Q: What does DD-r2SCAN + one-dimensional multiphonon theory with HSE06 coupling give for the Y_Hf–H_i center in monoclinic hafnium oxide (net spin 1 μB at charge -1 and 0 μB at charge -2, in a metastable form at charge -2) (remark: one charge is never the lowest (negative U); a lower electronic state was found; the pair isn't bound at some charges; such values missed their lab check badly, and real capture can be far faster)?
A: The direct NMP electron capture cross section, 300 K, charge state -1 is 6e-17 cm².

Q: What does PBEsol on HSE06 geometries give for the Hf_Al–H_i center in α-alumina (R-3c) (charge +1, spin 1/2, about C1 symmetry, nucleus: O with 3 Al at 1.86 to 1.99 Å, 1 Hf at 2.00 Å and 1 H at 2.10 Å, 2.1 Å from the atom with the most spin, mean of 2 alike) (remark: this charge is never the stable one)?
A: The ¹⁷O isotropic hyperfine coupling constant is -5.71 MHz, the ¹⁷O dipolar hyperfine coupling T (A∥ = a_iso + 2T) is -7.87 MHz and the atomic spin population (Voronoi partitioning) is 0.044 electrons.

Q: What does transition-state theory on RPBE with r2SCAN+rVV10's prefactor give for one Rh adatom at the A step of Os(0001), the step with a square microfacet (remark: the same calculation in r2SCAN+rVV10 missed its lab check on barriers)?
A: The hop frequency per pathway along the bottom of the step at 25 °C is 2.5e-05 s⁻¹, the hop frequency per pathway along the bottom of the step at 100 °C is 0.077 s⁻¹, the hop frequency per pathway along the bottom of the step at 250 °C is 740 s⁻¹ and the hop frequency per pathway along the bottom of the step at 400 °C is 120000 s⁻¹.

Task: estimate the ωB97X-D3(BJ) result for the product complex of the gas-phase ligand exchange PtCl2(CO)2 + Al(C2H5)3 → Pt(C2H5)Cl(CO)2 + Al(C2H5)2Cl (singlet).
Answer: Pt-Cl bond length (bond that breaks during the reaction) 3.12 Å, Mayer bond order (MBO) of the Pt–Cl bond cleaved during the reaction 0.15, Al-C bond length (bond that breaks during the reaction) 4.34 Å, Mayer bond order (MBO) of the Al–C bond cleaved during the reaction 0.00, d(Pt–C) for the bond formed by the reaction 2.08 Å and Mayer bond order of the Pt–C bond formed in the reaction 0.86

Q: What does HSE06 hybrid DFT give for the Sc_Al–Ti_Al center in 2H-aluminum nitride (charge 0, spin 1/2, about Cs symmetry, nucleus: Sc with 4 N at 2.03 to 2.09 Å, part of the defect, 3.12 Å from the atom with the most spin) (remark: not checked against measurements)?
A: The scandium-45 quadrupole coupling constant (QCC) is -12.1 MHz and the quadrupole asymmetry parameter is 0.47.

Task: estimate the HISS result for F_O in amorphous In-Ga-Zn-O (In:Ga:Zn = 2:1:1) (at an O site originally bonded to Ga at 1.83 Å, Ga at 1.88 Å, In at 2.12 Å, Fermi level at the conduction band minimum, against ½F2 and ½O2) (remark: a learned potential made the glass; not checked against measurements; one site in one model).
Answer: charged-state formation energy (q = +1) 0.14 eV

Q: What does RPBE on rescaled rev-vdW-DF2 geometries give for subsurface hydrogen occupying an interstitial position in Si-terminated TaSi2(10-12) (the most weakly bound atom of an adsorbed layer of 9.8 H atoms/nm² (10 per cell), with the others left on the surface, most stable site up to 2.15 Å deep) (remark: the same calculation in rev-vdW-DF2 missed its lab check on pure metals; metastable, as a structure with another adatom moved lies lower; reference state: metastable, as a structure with another adatom moved lies lower)?
A: The energy with respect to surface-adsorbed H is 0.95 eV.

Q: What does r2SCAN meta-GGA give for a Ga atom (bonded to 4 O; 2.49 Å from the defect) at interstitial H (charge -1; as H on metal; nearest metals In at 1.8 Å, Ga at 2.3 Å, Ga at 2.5 Å, In at 3.0 Å and In at 3.1 Å) in amorphous In-Ga oxide (In:Ga = 1:2) (remark: not checked against measurements; a learned potential made the glass; usually not the lowest form at this charge; without the cell's charged background, about 0.2 eV higher per unit of positive charge; with the core hole its sign may differ)?
A: The ΔE_B(Ga 1s, initial state) with respect to the pristine-film Ga average is -0.01 eV and the Ga 1s binding energy shift in the initial-state approximation, relative to the same atom without the defect is -0.09 eV.